## Mg2LaZn2 (I4/mmm), -2% biaxial strain in the (110) plane
HSE06 results
electronic DOS in a window of about ±0.2 eV centered on the Fermi energy: 0.651 states/eV per atom
E_strain: 6.485 meV atom⁻¹
mean biaxial stress (tension positive): -2.282 GPa

## ordered Ba0.5Ca0.5 (Fd-3m, no. 227), on the lattice of BaSr
HSE06 results
electronic DOS in a window of about ±0.2 eV centered on the Fermi energy: 1.363 states/eV per atom

## Ni2Si (dinickel silicide) (Fm-3m, no. 225)
PBEsol results
electronic DOS in a window of about ±0.2 eV centered on the Fermi energy: 0.681 states/eV per atom
mean magnitude of the group velocity on the Fermi surface: 4.333 10⁵ m/s
Drude plasma energy ħω_p averaged over directions: 6.402 eV
ρ0λ averaged over transport directions: 6.685 10⁻¹⁶ Ω m²
observed: Ni2Si (Pnma): plasma energy = 2.4 eV (optical)

## Ta3Ru (Cmcm, no. 63)
HSE06 results
electronic DOS in a window of about ±0.2 eV centered on the Fermi energy: 0.369 states/eV per atom

## YPdHgGe2 (I-4m2, no. 119)
BEEF-vdW results
electronic DOS in a window of about ±0.2 eV centered on the Fermi energy: 0.270 states/eV per atom

## Sc3Pb (Pm-3m)
r2SCAN results
electronic DOS in a window of about ±0.2 eV centered on the Fermi energy: 2.170 states/eV per atom
mean magnitude of the group velocity on the Fermi surface: 1.850 10⁵ m/s

## W3Fe5 (P4/mmm), at 3 GPa
WC results
electronic DOS in a window of about ±0.2 eV centered on the Fermi energy: 0.788 states/eV per atom
spin polarization near EF: 6.26 %
largest local magnetic moment (spin contribution): 1.998 Bohr magnetons

## zirconium carbosulfide MAX phase, +3% biaxial strain in the (10-10) plane
revTPSS results
electronic DOS in a window of about ±0.2 eV centered on the Fermi energy: 0.210 states/eV per atom

## Lu2N (R-3m, no. 166), on the lattice of Sc2N
r2SCAN+SOC results
electronic DOS in a window of about ±0.2 eV centered on the Fermi energy: 0.510 states/eV per atom
mean magnitude of the group velocity on the Fermi surface: 4.230 10⁵ m/s

## Sc4NS3 (Cmmm, no. 65)
r2SCAN results
electronic DOS in a window of about ±0.2 eV centered on the Fermi energy: 0.365 states/eV per atom

## Y2RuSi (P4/mmm, no. 123)
OFR2 results
electronic DOS in a window of about ±0.2 eV centered on the Fermi energy: 0.451 states/eV per atom
mean magnitude of the group velocity on the Fermi surface: 5.475 10⁵ m/s

## Ba2Zn (Amm2, no. 38)
LDA results
electronic DOS in a window of about ±0.2 eV centered on the Fermi energy: 0.978 states/eV per atom
mean magnitude of the group velocity on the Fermi surface: 2.999 10⁵ m/s
Drude plasma energy ħω_p averaged over directions: 3.023 eV
ρ0λ averaged over transport directions: 24.33 10⁻¹⁶ Ω m²

## Cu2GeTe3 (copper germanium telluride) (Imm2, no. 44)
SG4 results
electronic DOS in a window of about ±0.2 eV centered on the Fermi energy: 0.176 states/eV per atom

## BaNiGa2 (R-3m, no. 166)
r2SCAN results
electronic DOS in a window of about ±0.2 eV centered on the Fermi energy: 0.725 states/eV per atom
mean magnitude of the group velocity on the Fermi surface: 4.477 10⁵ m/s
Drude plasma energy ħω_p averaged over directions: 4.759 eV
ωp (basal plane): 5.452 eV
Drude ħω_p (c-axis component): 2.914 eV
ρ0λ averaged over transport directions: 11.78 10⁻¹⁶ Ω m²

## Rh2FeSb (I4/mmm, no. 139)
WC results
electronic DOS in a window of about ±0.2 eV centered on the Fermi energy: 0.804 states/eV per atom
mean magnitude of the group velocity on the Fermi surface: 2.976 10⁵ m/s
spin polarization near EF: -54.84 %
largest local magnetic moment (spin contribution): 2.901 Bohr magnetons

## ZrRu2Zn (P4/mmm, no. 123)
HSE06 results
electronic DOS in a window of about ±0.2 eV centered on the Fermi energy: 0.588 states/eV per atom
mean magnitude of the group velocity on the Fermi surface: 5.024 10⁵ m/s
G_VRH: 86.38 GPa
VRH Young's modulus: 225.9 GPa
elastic modulus C11: 293.7 GPa
elastic modulus C12: 148.3 GPa

## Y4Au3Li (P4/mmm), +2.4% biaxial strain in the (001) plane
r2SCAN results
electronic DOS in a window of about ±0.2 eV centered on the Fermi energy: 0.616 states/eV per atom
E_strain: 10.46 meV atom⁻¹
mean biaxial stress (tension positive): 2.889 GPa

## Ti3Al (trititanium aluminide) (Pmmn, no. 59)
r2SCAN results
electronic DOS in a window of about ±0.2 eV centered on the Fermi energy: 0.816 states/eV per atom

## Rh2Sb (Fm-3m)
r2SCAN results
electronic DOS in a window of about ±0.2 eV centered on the Fermi energy: 0.400 states/eV per atom
mean magnitude of the group velocity on the Fermi surface: 7.425 10⁵ m/s

## CrGeS2 (R-3m)
HSE12s results
remark: not the ground state
electronic DOS in a window of about ±0.2 eV centered on the Fermi energy: 0.167 states/eV per atom
spin polarization near EF: 13.16 %
largest local magnetic moment (spin contribution): 2.972 Bohr magnetons

## Pd7Cd (Fm-3m), +2.4% uniaxial strain along [110]
PBEsol results
electronic DOS in a window of about ±0.2 eV centered on the Fermi energy: 1.434 states/eV per atom
E_strain: 3.373 meV atom⁻¹
uniaxial stress (+ tensile, − compressive): 2.761 GPa

## V2MoMn (F-43m)
HSE03 results
electronic DOS in a window of about ±0.2 eV centered on the Fermi energy: 0.545 states/eV per atom
mean magnitude of the group velocity on the Fermi surface: 5.206 10⁵ m/s

## LaNiGe (I41md, no. 109)
r2SCAN+SOC results
electronic DOS in a window of about ±0.2 eV centered on the Fermi energy: 0.711 states/eV per atom

## Nb2WCN2 (Amm2, no. 38), +3% shear strain between [010] and [001]
rev-vdW-DF2 results
electronic DOS in a window of about ±0.2 eV centered on the Fermi energy: 0.178 states/eV per atom